Task: estimate the PET-OMat-S (machine-learned potential) result for hexagonal RbAlPH in #186.
Answer: formation energy -0.48 eV per atom

Q: What does DFT-r2SCAN give for chalcopyrite MgSiAs2 ((001) in-plane biaxial strain of +3%)?
A: The volume is 23.7 Å³ per atom.